Calculated properties

formula  symmetry  theory  difference between the lowest direct and fundamental band gaps (E$_{dir}$ − E$_{g}$) in DD-r2SCANH [eV]
BaPa2O6  Immm  DD-r²SCANH with spin-orbit coupling  0.07
normal spinel magnesium aluminum oxide  -  DD-r²SCANH  0.01
Hf$_{2}$LuNaO$_{4}$F$_{4}$  I$\bar{4}$2m, No. 121  DD-r²SCANH with spin-orbit coupling  0.25
elpasolite Cs2NaLaF6  Fm-3m  DD-r²SCANH with spin-orbit coupling  0.23
bismuth oxysulphide (Bi$_{2}$O$_{2}$S)  Pnnm, No. 58  DD-r²SCANH with spin-orbit coupling  0.39
alpha-strontium orthophosphate  -  DD-r²SCANH with spin-orbit coupling  0.16
Pb$_{2}$NaIO$_{6}$  Fm$\bar{3}$m, No. 225  DD-r²SCANH with spin-orbit coupling  0.00
Ba$_{4}$Sb$_{2}$O  I4mm, No. 107  DD-r²SCANH with spin-orbit coupling  0.00